Simulation summary

Y2TaNbN4O2 in C2, #5 was studied in MACE-MPA-0+D3(BJ) (machine-learned potential), where its atomic volume equals 13 A^3/atom.
Within r2SCAN, the (100) surface of DyCo2Si2 in I4/mmm (3.8 Å film) (remark: doubtful: the cell isn't fully relaxed) is found to have a WF of 4.1 eV.